We ran HSE06 on the Te_Si–Zn_Si complex in silicon (net charge +1, electron spin 1/2, roughly Cs local symmetry) (remark: probably depends on the cell's size) and found that its total spin-up minus spin-down population of the Si atoms is 0.89 electrons, its total spin-up minus spin-down population of the Te atoms is 0.00 electrons and its total spin-up minus spin-down population of the Zn atoms is 0.11 electrons.